Within HISS, the (110) surface of Mg3ZnAl (space group C2/m) (8.4 Å film) (remark: doubtful: it includes the strain energy of another functional's geometry) is found to have a γ_surf of 0.7 J/m2.
The (11-20) surface of Co2RhMo (space group P3m1) (8.0 Å thick film) was studied in SevenNet-l3i5 (machine-learned potential), where its γ_surf equals 2.0 J/m2.
The (110) surface of Co7Ge3 (space group C2/m) (14.3 Å thick film) was studied in DFT-HSE06 (remark: doubtful: it includes the strain energy of another functional's geometry), where its γ_surf equals 0.9 J/m2.
Within DFT-HSE06, the (100) surface of AuCu2Zn (space group I-4m2) (5.6 Å film) (remark: doubtful: it includes the strain energy of another functional's geometry) is found to have a γ_surf of 1.2 J/m2.
Within WC, the (110) surface of CdF2 (space group P42/mnm) (18.1 Å film) (remark: doubtful: it includes the strain energy of another functional's geometry) is found to have a γ_surf of 0.4 J/m2.
Within DFT-HSE06, the (110) surface of InRu4Hf5 (space group P4/mmm) (9.0 Å thick film) (remark: doubtful: it includes the strain energy of another functional's geometry) is found to have a γ_surf of 2.2 J/m2.
The (11-20) surface of BaMgAgGa (space group R3m) (7.0 Å film) was studied in HSE03+SOC (remark: doubtful: it includes the strain energy of another functional's geometry), where its γ_surf equals 0.6 J/m2.
The (10-11) surface of SnPd4Y2 (space group R-3m) (7.7 Å thick film) was studied in WC (remark: doubtful: it includes the strain energy of another functional's geometry), where its γ_surf equals 1.4 J/m2.
Within HSE12, the (10-10) surface of Al2Ga3Y (space group P-3m1) (11.7 Å thick film) (remark: doubtful: it includes the strain energy of another functional's geometry) is found to have a γ_surf of 1.1 J/m2.
The (10-10) surface of Mg2Tl (space group P-62m) (7.0 Å film) was studied in DFT-HSE06 (remark: doubtful: it includes the strain energy of another functional's geometry), where its γ_surf equals 0.6 J/m2.
The (001) surface of Ir2Mo (space group I41/amd) (11.5 Å thick film) was studied in DFT-HSE06 (remark: doubtful: it includes the strain energy of another functional's geometry), where its γ_surf equals 3.7 J/m2.
The (010) surface of MnAgBr3 (space group C2/m) (12.2 Å thick film) was studied in HISS (remark: doubtful: it includes the strain energy of another functional's geometry), where its γ_surf equals 0.1 J/m2.